DFT results

1. IrRhMgSi (space group F-43m, cubic): DFT (r2SCAN) Fermi-level density of states g(EF) in the presence of SOC 0.33 per eV per atom, cohesive energy Ec including the spin-orbit interaction 5.18 eV per atom
2. InCa2SbP (space group P21/m, monoclinic): r²SCAN+rVV10 Fermi-level density of states g(EF) in the presence of SOC 0.16 per eV per atom
3. RhHgAg2F8 (space group P2/m, monoclinic): DFT (r2SCAN) Fermi-level density of states g(EF) in the presence of SOC 0.38 per eV per atom
4. Sn8Au6Ag (space group R-3, rhombohedral): DFT (r2SCAN) Fermi-level density of states g(EF) in the presence of SOC 0.35 per eV per atom
5. Au5Ni2La5 (space group C2/m, monoclinic): DFT (r2SCAN) Fermi-level density of states g(EF) in the presence of SOC 0.64 per eV per atom
6. Hf2Fe2Ir2ZnAl (space group P-4m2): DFT (r2SCAN) Fermi-level density of states g(EF) in the presence of SOC 0.27 per eV per atom, cohesive energy Ec including the spin-orbit interaction 5.43 eV per atom
7. PtPd6Mg2 (space group P42/mnm, tetragonal): DFT (r2SCAN) Fermi-level density of states g(EF) in the presence of SOC 0.94 per eV per atom
8. Cr2AlTe4 (space group Fd-3m, cubic): r²SCAN+rVV10 Fermi-level density of states g(EF) in the presence of SOC 0.35 per eV per atom
9. In3ZnPt2Y3 (space group P-62m, hexagonal): DFT (r2SCAN) Fermi-level density of states g(EF) in the presence of SOC 0.36 per eV per atom
10. Pd2TiHf (space group P4/mmm, tetragonal): DFT (r2SCAN) Fermi-level density of states g(EF) in the presence of SOC 0.69 per eV per atom
11. GaPt2BaGe (space group I4mm, tetragonal): DFT (r2SCAN) Fermi-level density of states g(EF) in the presence of SOC 0.47 per eV per atom
12. Au4Ca7Sr3 (space group C2/m, monoclinic): DFT (r2SCAN) Fermi-level density of states g(EF) in the presence of SOC 0.74 per eV per atom
13. Au12AgPd3 (space group P4/mmm, tetragonal): DFT (r2SCAN) Fermi-level density of states g(EF) in the presence of SOC 0.36 per eV per atom
14. BiKCsO3 (space group C2/c, monoclinic): DFT (r2SCAN) Fermi-level density of states g(EF) in the presence of SOC 0.18 per eV per atom
15. AgIn5Sn (space group C2/c): DFT (r2SCAN) Fermi-level density of states g(EF) in the presence of SOC 0.40 per eV per atom
16. Na3CeSn2S6 (space group C2/m): DFT (r2SCAN) Fermi-level density of states g(EF) in the presence of SOC 0.45 per eV per atom
17. Pt12RhFe3 (space group P4/mmm, tetragonal): DFT (r2SCAN) Fermi-level density of states g(EF) in the presence of SOC 0.93 per eV per atom, cohesive energy Ec including the spin-orbit interaction 5.26 eV per atom
18. Sn2Hf5C3 (space group R-3m, rhombohedral): DFT (r2SCAN) Fermi-level density of states g(EF) in the presence of SOC 0.26 per eV per atom
19. Hf3GeAs2 (space group Immm, orthorhombic): DFT (r2SCAN) Fermi-level density of states g(EF) in the presence of SOC 0.40 per eV per atom
20. Ir2VNb (space group P4/mmm, tetragonal): DFT (r2SCAN) Fermi-level density of states g(EF) in the presence of SOC 0.52 per eV per atom, cohesive energy Ec including the spin-orbit interaction 6.54 eV per atom
21. Pt4Pd7Nb (space group P-1, triclinic): DFT (r2SCAN) Fermi-level density of states g(EF) in the presence of SOC 0.86 per eV per atom
22. AgPt6Cr (space group P4/mmm, tetragonal): DFT (r2SCAN) Fermi-level density of states g(EF) in the presence of SOC 0.99 per eV per atom
23. RhPtS4 (space group C2/m, monoclinic): r²SCAN+rVV10 Fermi-level density of states g(EF) in the presence of SOC 0.27 per eV per atom, cohesive energy Ec including the spin-orbit interaction 4.36 eV per atom
24. ScHf2Ni3 (space group P4/mmm): DFT (r2SCAN) Fermi-level density of states g(EF) in the presence of SOC 0.62 per eV per atom, cohesive energy Ec including the spin-orbit interaction 5.39 eV per atom
25. BaLa2Au6 (space group P6/mmm): DFT (r2SCAN) Fermi-level density of states g(EF) in the presence of SOC 0.59 per eV per atom
26. La3CaSb4 (space group Pm-3m, cubic): r²SCAN+rVV10 Fermi-level density of states g(EF) in the presence of SOC 0.49 per eV per atom
27. AuSr3Ge3 (space group C2/m, monoclinic): DFT (r2SCAN) Fermi-level density of states g(EF) in the presence of SOC 0.31 per eV per atom
28. InAu3Sb2 (space group I4/mmm, tetragonal): DFT (r2SCAN) Fermi-level density of states g(EF) in the presence of SOC 0.39 per eV per atom
29. Zn5IrRh4 (space group P4/mmm, tetragonal): DFT (r2SCAN) Fermi-level density of states g(EF) in the presence of SOC 0.57 per eV per atom, cohesive energy Ec including the spin-orbit interaction 3.86 eV per atom
30. IrSc6P2 (space group P-62m, hexagonal): DFT (r2SCAN) Fermi-level density of states g(EF) in the presence of SOC 0.56 per eV per atom, cohesive energy Ec including the spin-orbit interaction 5.17 eV per atom
31. InIr4Y5 (space group P4/mmm, tetragonal): DFT (r2SCAN) Fermi-level density of states g(EF) in the presence of SOC 0.36 per eV per atom
32. Ir3Co7 (space group Amm2, orthorhombic): DFT (r2SCAN) Fermi-level density of states g(EF) in the presence of SOC 0.95 per eV per atom, cohesive energy Ec including the spin-orbit interaction 5.11 eV per atom